[r²SCAN] TiSn2O4 (P42/mbc): calculated density = 5.38 g/cm3
[r2SCAN+U+rVV10] Tl2MoCl6 (I4/mmm): calculated density = 5.09 g/cm3
[r²SCAN] PuRu3B2 (P6/mmm): calculated density = 12.1 g/cm3
[r2SCAN+rVV10] Ba2SnBiAs (P2_1/m) (remark: elastically unstable): calculated density = 5.73 g/cm3
[r²SCAN] LaAlSn (I4_1md): calculated density = 5.83 g/cm3
[r2SCAN+U] Ba2CaCo2O6 (R-3m): calculated density = 4.79 g/cm3
[r²SCAN] In2O3 (Pnma): calculated density = 7.78 g/cm3 [measured: In2O3 (bcc, Ia-3): density 7.18 g/cm³]
[r2SCAN+rVV10] Pb2O(OH)I (C2/m): calculated density = 6.38 g/cm3
[r2SCAN+rVV10] C12H14I6N2 (P-1): calculated density = 3.06 g/cm3
[r²SCAN] Rb2BeO2 (C2/m) (remark: elastically unstable): calculated density = 3.54 g/cm3
[r2SCAN+U] VMo2O6 (P4_2/mnm): calculated density = 5.70 g/cm3
[r²SCAN] ScHfRh2 (Fm-3m) (remark: elastically unstable): calculated density = 10.5 g/cm3
[r²SCAN] Ba3Sr7 (Amm2): calculated density = 2.87 g/cm3
[r²SCAN] Pb3CuGe5O14 (C2/c): calculated density = 6.67 g/cm3
[r²SCAN] Ag3Mg2(PO4)3 (C2/c): calculated density = 4.80 g/cm3
[r²SCAN] AgAu6 (R-3) (remark: elastically unstable): calculated density = 17.4 g/cm3
[r2SCAN+U] Bi2MnTeO8 (Cmmm): calculated density = 7.45 g/cm3
[r2SCAN+U] Sr2TiMoO6 (C2/m): calculated density = 5.55 g/cm3
[r²SCAN] YAuSi2 (P2_1/m): calculated density = 7.50 g/cm3
[r²SCAN] Ba2TiGe2O8 (P4bm): calculated density = 4.80 g/cm3 [measured: density 4.89 g/cm³ (fresnoite type, powder, X-ray)]
[r²SCAN] NaSbS2 (C2/m): calculated density = 3.68 g/cm3 [measured: NaSbS2 (β, NaCl type, high-temperature modification, Fm-3m): density 3.54 g/cm³ (directly measured, not X-ray density)]
[r²SCAN] La3CoNi (C2/m): calculated density = 6.93 g/cm3
[r2SCAN+U] SrFe3(CO3)4 (R3): calculated density = 3.77 g/cm3
[r²SCAN] HfNb2Co9 (R-3m): calculated density = 9.68 g/cm3